crystal; symmetry; case; method; change of the net moment by a vacancy [μB]
C4 Co1 Lu3; Immm, no. 71; neutral C vacancy (V_C); DFT (r2SCAN); 0.58
Ag1 Ga1 Se3 Zn1; I-42d, no. 122; neutral Ag vacancy (V_Ag); r2SCAN+rVV10; 0.00